Simulation summary

Within r2SCAN+rVV10, the 4H-SiC(000-1) surface with every top-layer C capped by one H, after 12.2 H per nm² are exchanged for Cl (0.98 nm^2 surface supercell) (remark: a rebuilt layer, which a real surface needn't reach; on the hexagonally stacked one of this polytype's two terraces) is found to have a mean Bader charge of added Cl bonded to 1 Si of -0.77 e and a ⟨d(Cl–Si)⟩ for added Cl bonded to 1 Si of 2.019 Å.
Within r2SCAN+rVV10, N-covered Ir(100) at a coverage of 3.4 N atoms/nm², starting from the clean surface (1.18 nm^2 surface supercell) (remark: a rebuilt layer, which a real surface needn't reach) is found to have a mean Bader charge of added N bonded to 3 Ir of -0.82 e and a ⟨d(N–Ir)⟩ for added N bonded to 3 Ir of 1.929 Å.
Within r2SCAN+rVV10, the clean (110) surface of rutile-phase GeO2 following HCl adsorption to a coverage of 1.9 molecules/nm² (1.07 nm^2 surface supercell) (remark: sensitive to the slab's thickness) is found to have a mean Bader charge of added H bonded to 1 O of 0.64 e and a ⟨d(H–O)⟩ for added H bonded to 1 O of 0.980 Å.
Cl-covered Co(0001) at a coverage of 1.6 Cl atoms/nm², starting from the clean surface (0.63 nm^2 surface supercell) was studied in r2SCAN+rVV10, where its mean Bader charge (added Cl bonded to 3 Co, in an hcp hollow) equals -0.56 e and its mean Cl-Co bond length (added Cl bonded to 3 Co, in an hcp hollow) equals 2.337 Å.
S-covered Cu(100) at a coverage of 7.9 S atoms/nm², starting from the clean surface (1.01 nm^2 surface supercell) was studied in r2SCAN+rVV10, where its mean Bader charge of added S bonded to 4 Cu equals -0.57 e and its ⟨d(S–Cu)⟩ for added S bonded to 4 Cu equals 2.245 Å.
Within r2SCAN+rVV10, GaN(0001) with every outermost Ga singly capped (NH2:NH3 = 3:1), after adsorptive uptake of 3.8 HCl nm⁻² (1.05 nm^2 surface supercell) (remark: a rebuilt layer, which a real surface needn't reach; the polar slab has an unscreened field) is found to have a mean Bader charge (added Cl held by hydrogen bonds alone) of -0.77 e.
Within r2SCAN+rVV10, initially bare cubic TaN(100), after replacing 5.2 N per nm² by 2 O each (0.77 nm² cell) (remark: a rebuilt layer, which a real surface needn't reach; the slab may be too thin; the starting surface has a lower form) is found to have a mean Bader charge of added O bonded to 2 Ta of -1.17 e and a ⟨d(O–Ta)⟩ for added O bonded to 2 Ta of 1.935 Å.
Within r2SCAN+rVV10, hydroxylated α-Al2O3(1-102), with 4.1 terminal OH and 4.1 bridging OH per nm², after adsorbing 0.8 HF per nm² (1.22 nm^2 surface supercell) (remark: the starting surface has a lower form) is found to have a mean Bader charge of added F bonded to 1 Al of -0.88 e and a ⟨d(F–Al)⟩ for added F bonded to 1 Al of 1.750 Å.